Task: estimate the r²SCAN ΔSCF result for a cadmium-for-gallium substitution neighboring a phosphorus monovacancy in GaP (charge -2, atom: P with 3 Ga at 2.32 to 2.33 Å and 1 Cd at 2.59 Å, 2.6 Å from the defect) (remark: such values missed their lab check, which had only other elements; one k-point can split like atoms by about 0.3 eV).
Answer: core-level P 2p binding-energy shift (relative to the perfect crystal) -1.03 eV, initial-state part of the P 2p shift (relative to the perfect crystal) -0.97 eV and final-state (screening) part of the P 2p shift (relative to the perfect crystal) -0.06 eV

Q: What does r²SCAN ΔSCF give for a phosphorus antisite on the indium site neighboring an indium monovacancy in InP (charge -1, atom: P with 3 In at 2.52 to 2.53 Å, 2.2 Å from the defect) (remark: such values missed their lab check, which had only other elements; one k-point can split like atoms by about 0.3 eV)?
A: The core-level P 2p binding-energy shift (relative to the perfect crystal) is -0.90 eV, the initial-state part of the P 2p shift (relative to the perfect crystal) is -0.86 eV and the final-state (screening) part of the P 2p shift (relative to the perfect crystal) is -0.04 eV.